Simulation summary

Q: What does rSCAN give for Mg3RuPd2In3 (P-62m, hexagonal)?
A: The density of states within about 0.4 eV of the Fermi level is 0.396 states/eV per atom.

Task: estimate the DFT-PBEsol result for Tl2CdGeSe4 (I-42m, tetragonal).
Answer: mean electron mass 0.46 electron masses

Q: What does WC give for an indium dopant on a magnesium site (site 2 of 2) in Ba5CaMg4 (P4/mmm, tetragonal) (sublattice concentration 1/16) (remark: doubtful: it includes the strain energy of another functional's geometry)?
A: The substitution energy is -1.1 eV.

Task: estimate the HISS result for the (110) surface of WMn2Si (Fm-3m) (4.1 Å film).
Answer: net moment 1.4 μB per atom

Task: estimate the MACE-MPA-0 (machine-learned potential) result for a copper dopant on an aluminum site (site 2 of 2) in strontium dialuminate (C2/c, monoclinic) (sublattice concentration 1/16).
Answer: substitution energy 7.2 eV

Task: estimate the OFR2 result for a phosphorus dopant on an oxygen site (site 2 of 4) in monoclinic lanthanum orthovanadate (sublattice concentration 1/16) (remark: doubtful: it includes the strain energy of another functional's geometry).
Answer: substitution energy 6.3 eV

Q: What does rVV10 give for neutral hydrogen at an interstitial site in PdNb2S6 (C2/m, monoclinic) (27-atom supercell, referenced to the pure elements)?
A: The defect formation energy is 0.1 eV.

Q: What does mBEEF give for CoNi2Al2 (001) (I4/mmm, tetragonal) (14.4 Å slab)?
A: The density of states within about 0.2 eV of the Fermi level is 0.590 states/eV per atom.